[PBEsol on HSE06 geometries] β-gallia in C2/m, Zn–N defect pair (Zn(Ga)–N(O)), charge +3, spin 1/2, on the Ga site with 4 O at a mean 1.84 Å and the O site with 3 Ga at a mean 1.91 Å, about Cs symmetry, nucleus: O with 3 Ga at 1.81 to 1.95 Å, 3.04 Å from the atom with the most spin: a_iso(¹⁷O) = -5.84 MHz, ¹⁷O dipolar hyperfine coupling T (A∥ = a_iso + 2T) = -2.75 MHz, quadrupolar coupling constant χ of oxygen-17 = 6.50 MHz, integrated spin magnetization in the atom's Voronoi volume = 0.014 electrons
[DD-PBE0 on HSE06 geometries] hafnium dioxide in Pca21, Zr–Y defect pair (Zr(Hf)–Y(Hf)), charge 0, spin 1/2, about C1 symmetry, nucleus: O with 2 Hf at 2.02 to 2.13 Å and 1 Y at 2.43 Å, 2.35 Å from the atom with the most spin (remark: the electron may be partly the host's own): a_iso(¹⁷O) = -38.1 MHz, ¹⁷O dipolar hyperfine coupling T (A∥ = a_iso + 2T) = -58.2 MHz, quadrupolar coupling constant χ of oxygen-17 = -5.97 MHz, integrated spin magnetization in the atom's Voronoi volume = 0.362 electrons
[DD-PBE0 on HSE06 geometries] alpha-Al2O3 in R-3c, Mg on Al's site next to N on O's site, charge +3, spin 1/2, about C1 symmetry, nucleus: O with 3 Al at 1.83 to 1.90 Å and 1 Mg at 1.89 Å, 2.68 Å from the atom with the most spin: a_iso(¹⁷O) = -2.36 MHz, ¹⁷O dipolar hyperfine coupling T (A∥ = a_iso + 2T) = -1.87 MHz, quadrupolar coupling constant χ of oxygen-17 = -2.30 MHz, integrated spin magnetization in the atom's Voronoi volume = 0.008 electrons
[r2SCAN on HSE06 geometries] ordered Hf0.5Zr0.5O2 in Pc, F–C defect pair (F(O)–C(O)), polar orthorhombic phase, Hf and Zr in alternate (001) planes, charge 0, spin 1/2, on the O site with 1 Hf and 2 Zr at a mean 2.11 Å and the O site with 2 Hf and 2 Zr at a mean 2.19 Å, about C1 symmetry, nucleus: O with 2 Hf at 2.12 to 2.23 Å and 2 Zr at 2.15 to 2.27 Å, 2.55 Å from the atom with the most spin (remark: this charge is never the stable one; in a test radical the isotropic part was over 25% off the all-electron value): a_iso(¹⁷O) = -25.9 MHz, ¹⁷O dipolar hyperfine coupling T (A∥ = a_iso + 2T) = -8.80 MHz
[r2SCAN on HSE06 geometries] zircon-type hafnium(IV) silicate, Si–Al defect pair (Si(Hf)–Al(Si)), charge -2, spin 1/2, about C1 symmetry, nucleus: O with 1 Si at 1.67 Å, 1 Al at 1.75 Å and 1 Hf at 2.22 Å, 1.67 Å from the atom with the most spin (remark: in a test radical the isotropic part was over 25% off the all-electron value): a_iso(¹⁷O) = -57.5 MHz, ¹⁷O dipolar hyperfine coupling T (A∥ = a_iso + 2T) = -8.48 MHz
[PBEsol on HSE06 geometries] low quartz (silicon(IV) oxide), Sn–S defect pair (Sn(Si)–S(O)), charge +1, spin 1/2, about C1 symmetry, nucleus: O with 2 Si at 1.62 Å, 3.3 Å from the atom with the most spin: a_iso(¹⁷O) = -5.59 MHz, ¹⁷O dipolar hyperfine coupling T (A∥ = a_iso + 2T) = -2.74 MHz, quadrupolar coupling constant χ of oxygen-17 = -4.91 MHz, integrated spin magnetization in the atom's Voronoi volume = 0.020 electrons
[DD-PBE0 on HSE06 geometries] monoclinic zirconium oxide in P21/c, Ge–Al defect pair (Ge(Zr)–Al(Zr)), charge 0, spin 1/2, about C1 symmetry, nucleus: O with 4 Zr at 2.13 to 2.29 Å, 2.83 Å from the atom with the most spin (remark: a lower, rearranged state exists): a_iso(¹⁷O) = -3.26 MHz, ¹⁷O dipolar hyperfine coupling T (A∥ = a_iso + 2T) = -2.89 MHz, quadrupolar coupling constant χ of oxygen-17 = 0.65 MHz, integrated spin magnetization in the atom's Voronoi volume = 0.014 electrons